First-principles data

[HSE06-D3(BJ)//r2SCAN+rVV10] amorphous SiO2 with 4.1 OH per nm², reaction O-H* + O-Hf(OMe)3* → (O)2Hf(OMe)2* + MeOH (later ligand exchange; following O-H* + Hf(OMe)4 → O-Hf(OMe)3* + MeOH; the grafted Hf is bonded to one O and two OH of the surface), 1.45 nm² cell (remark: r2SCAN+rVV10 missed its lab check on barriers; one patch of a glass that a learned potential made): activation barrier = 0.20 eV, activation energy of the reverse reaction starting from the adsorbed products = 0.33 eV, effective energy barrier including the desorption step (largest climb from any state to any later state) = 0.61 eV
[optB88-vdW//r2SCAN+rVV10] hydrogen-terminated silicon (110) surface with one H atom on each topmost Si, reaction Si-H* + Si2H6 → Si-SiH3* + SiH4, 1.25 nm² supercell (remark: r2SCAN+rVV10 missed its lab check on barriers): activation energy Ea referenced to the adsorbed state = 2.44 eV, transition-state energy referenced to the reactants at infinite separation = 2.10 eV
[HSE06-D3(BJ)//r2SCAN+rVV10] 2×1 reconstruction of the clean Si(001) surface, reaction AsH3(g) → AsH2* + H* (dissociative adsorption; AsH2 goes to the Si atom and H to the Ge atom) at the two atoms of one dimer (bare Si and bare Ge), 2.36 nm² surface cell (remark: r2SCAN+rVV10 missed its lab check on barriers): Ea (relative to the adsorbed state) = 0.82 eV, apparent barrier referenced to separated reactants = -0.43 eV, reverse reaction barrier = 1.75 eV
[optB88-vdW//r2SCAN+rVV10] TiN(100) (clean surface), reaction EtOH → C2H5O* + H* (by C-H scission, on the surface's metal atoms; EtOH = ethanol), 1.16 nm² supercell (remark: r2SCAN+rVV10 missed its lab check on barriers): activation energy Ea referenced to the adsorbed state = 1.79 eV, transition-state energy referenced to the reactants at infinite separation = 0.93 eV
[optB88-vdW//r2SCAN+rVV10] amorphous HfO2 surface bearing 6.7 OH groups per nm², reaction O-[C3H9Si]* + Hf(NEtMe)4 → O-Hf(NEtMe)3* + [C3H9Si]NEtMe (Hf(NEtMe)4 = tetrakis(ethylmethylamido)hafnium) at a full inhibitor layer of (dimethylamino)trimethylsilane (bound by SiMe3(NMe2) + H* → SiC3H9* + C2H7N; 2.5 per nm²), less one molecule per cell,, 1.19 nm² supercell (remark: not checked against measurements; crowded by its periodic images; one patch of a glass that a learned potential made; other bonds change too): activation energy Ea referenced to the adsorbed state = 1.35 eV
[r2SCAN+rVV10] amorphous Si3N4 surface with 4.3 F atoms and 4.3 NH groups per nm², reaction N-H* + SiMe3(NMe2) → N-SiMe3* + HNMe2 (SiMe3(NMe2) = (dimethylamino)trimethylsilane), 1.16 nm² supercell (remark: this method missed its lab check on barriers; its edge-sharing tetrahedra may be unusually reactive; one patch of a glass that a learned potential made; the slab has a lower form): activation energy Ea referenced to the adsorbed state = 1.15 eV, transition-state energy referenced to the reactants at infinite separation = 0.39 eV
[r2SCAN+rVV10] otherwise H-covered 4H-SiC(000-1) with bilayer steps, reaction C3H8(g) → CH(CH3)2* + H* (dissociative adsorption) at two neighbouring atoms of a step's edge (bare Si and bare Si), 2.62 nm² cell (remark: this method missed its lab check on barriers; a spin crossing wasn't calculated; a structure isn't fully relaxed): Ea (relative to the adsorbed state) = 1.00 eV, effective energy barrier (largest climb from any state to any later state on the path) = 1.00 eV